Calculated properties

At the PBEsol level, a neutral interstitial hydrogen atom in Si-XII (32-site supercell, all Δμ = 0 relative to the elemental phases) shows a formation enthalpy of 0.66 eV.

According to PBEsol, the (100) surface of Cd3SeTe2 (space group I-4m2) (4.5 Å film) has a conduction band minimum below the vacuum level of 3.63 eV.

At the PET-OMat-S (machine-learned potential) level, InGaAl4As6 (space group C222, no. 21) shows a cell volume per atom of 24.5 Å^3/atom.

According to PBEsol, nickel tin antimonide (Ni$_3$Sn$_2$Sb$_2$) (space group C2/m, no. 12) has a DOS near E$_F$ (about ±0.2 eV) of 0.432 states/eV per atom.

At the r2SCAN+D3(BJ) level, a sheet of MoSSe (space group P-3m1) (1 layer) shows a cleavage energy of 0.44 J m-2.

According to PET-OMat-S (machine-learned potential), the (100) surface plane of cobalt nickel silicide (CoNiSi) (space group Pmn2$_1$, no. 31) (thickness t = 3.7 Å) has a surface formation energy of 2.06 J m-2.

According to r2SCAN+rVV10, V_Mn^{0} in MnNiTi2O6 (manganese nickel titanium oxide) (space group R3, #146) (40-atom cell) has a net spin magnetic moment per cell of 5 Bohr magnetons and a largest atomic spin magnetic moment of 3.826 Bohr magnetons.

At the PBEsol level, the (010) surface plane of AlBN$_2$ (space group Cm, no. 8) (thickness t = 6.8 Å) shows a computed direct gap E$_g$,dir of 1.939 eV.

According to r²SCAN, a sheet of Janus SnSSe (space group P3m1) (2 layers) has an effective mass of electrons of 0.34 mₑ.

At the PBEsol level, the (100) surface plane of titanium nickel germanide (TiNiGe$_2$) (space group Pmn2$_1$, no. 31) (thickness t = 7.7 Å) shows an average nearest-neighbor distance ⟨d$_{NN}$⟩ of 2.453 Å, a slab thickness d between the centres of the outermost atoms of 6.173 Å and a shortest interatomic distance d$_{min}$ of 2.342 Å.

At the PBEsol level, neutral antisite selenium on the sulfur sublattice (next to 2 Hf and 1 Sn) in a sheet of Hf$_3$S$_6$Se$_2$Sn (36-site supercell, all Δμ = 0 relative to the elemental phases) shows a formation enthalpy of 0.32 eV.

According to revPBE, the (100) surface plane of MgO$_3$Si (space group C2/m, no. 12) (thickness t = 18.8 Å) (remark: doubtful: it includes the strain energy of another functional's geometry) has a surface formation energy of -0.04 J m-2.

At the vdW-DF-cx level, neutral antisite selenium on the gallium sublattice (site 2 of 2) in Ga$_2$In$_2$S$_3$Se (space group P3m1, no. 156) (32-site supercell, all Δμ = 0 relative to the elemental phases) (remark: doubtful: it includes the strain energy of another functional's geometry) shows a formation enthalpy of 2.57 eV.

According to PBE, CdS$_3$Te$_2$Zn$_4$ (space group R3m, no. 160) has a lattice constant a of 4.131 Å, a unit cell dimension c of 50.71 Å, a ρ$_{calc}$ of 4.821 g/cc, an average nearest-neighbor distance ⟨d$_{NN}$⟩ of 2.433 Å and a shortest interatomic distance d$_{min}$ of 2.336 Å.

At the LDA level, molybdenum phosphide (MoP) (space group P6$_3$/mmc, no. 194) shows a DOS near E$_F$ (about ±0.4 eV) of 0.415 states/eV per atom.

At the optB88-vdW level, the (11$\bar{2}$0) surface plane of Mg$_2$S$_3$SeZn$_2$ (space group P3m1, no. 156) (thickness t = 3.9 Å) shows a conduction band minimum below the vacuum level of 3.01 eV.

According to r²SCAN, zinc replacing boron (next to 3 N) in AsB$_4$N$_3$ (space group Pmm2, no. 25) (1 in every 16 substituted) has a DOS near E$_F$ (about ±0.4 eV) of 0.034 states/eV per atom.

According to PBEsol, Ge$_2$NbScTe$_8$ (space group Cm, no. 8) has a formation energy per atom of -0.40 eV/atom.

At the PBEsol level, hafnium niobium nitride (HfNb$_5$N$_6$) (space group P$\bar{6}$m2, no. 187) shows a DOS near E$_F$ (about ±0.4 eV) of 0.240 states/eV per atom, a Voigt–Reuss–Hill shear modulus of 200.0 GPa, an E$_{VRH}$ of 499.6 GPa, an elastic tensor component C$_{11}$ of 600.7 GPa, an elastic tensor component C$_{12}$ of 215.4 GPa and an elastic tensor component C$_{13}$ of 175.1 GPa.

According to MACE-MPA-0 (machine-learned potential), InAl3As3Sb (space group Cm) has a Voigt–Reuss–Hill shear modulus of 27.59 GPa, an E$_{VRH}$ of 72.15 GPa, a highest zone-center phonon frequency of the computed cell of 333.4 cm^-1, a Poisson's ratio (Voigt–Reuss–Hill average) of 0.308, a Vickers hardness H$_V$ from an empirical formula of 4.166 GPa and a longitudinal sound velocity v$_l$ (polycrystalline) of 4.810 km s⁻¹.

According to HSE06@PBE, a freestanding sheet of ordered Sn$_{0.5}$Ge$_{0.5}$Se (space group P2$_1$/m, no. 11) (2-layer slab) has a computed direct gap E$_g$,dir of 1.359 eV.

According to PBE+D3(BJ), STeW (space group P$\bar{6}$m2, no. 187) (biaxially strained by -1.2% in the (0001) plane) has a lattice constant a of 3.271 Å and a unit cell dimension c of 13.03 Å.

At the MS2 level, the (110) surface plane of W-Mo compound W$_5$Mo$_2$ (space group C2/m, no. 12) (thickness t = 8.6 Å) shows an E$_{vac}$ − E$_F$ of 4.60 eV.

According to HSE06@PBE, sodium yttrium sulfide (NaYS$_2$) (space group R$\bar{3}$m, no. 166) has a computed direct gap E$_g$,dir of 4.262 eV.

According to r²SCAN, Cu3Au-type TiZn$_3$ has a DOS near E$_F$ (about ±0.4 eV) of 0.665 states/eV per atom.

At the MACE-MPA-0 (machine-learned potential) level, a neutral N vacancy (site 3 of 3) in Hf3Zr3CN5 (space group P2/m) (24-atom cell, from the pure elements) shows a formation enthalpy of 3.27 eV.

According to PBEsol, the (110) surface plane of Ta-Nb-Ir compound Ta$_2$NbIr (space group Fm$\bar{3}$m, no. 225) (thickness t = 6.8 Å) has a surface formation energy of 2.87 J m-2.

According to r²SCAN, the (11$\bar{2}$0) surface plane of Al$_2$As$_3$Ga$_2$Sb (space group R3m, no. 160) (thickness t = 4.1 Å) has a conduction band minimum below the vacuum level of 3.57 eV.

At the HSEsol level, PbBiFeZrO6 (space group Imm2) shows a computed band gap of 2.40 eV.

According to r²SCAN, Ga2AlBN2P2 (space group Pm) (remark: doubtful) has an effective mass of electrons of 0.36 mₑ.

At the LDA level, a (010)-cut slab of Nb-Mn compound NbMn (~11 Å thick ({110} of the parent cubic lattice), outermost Mn replaced by Fe) shows an E$_{vac}$ − E$_F$ of 4.21 eV.

At the r²SCAN level, zirconium titanium vanadium nitride (Zr$_2$Ti$_2$VN$_5$) (space group Imm2, no. 44) shows a DOS near E$_F$ (about ±0.2 eV) of 0.418 states/eV per atom, an electron spin polarization in an energy window around E$_F$ of 11.17 % and a largest atomic spin magnetic moment of 1.399 Bohr magnetons.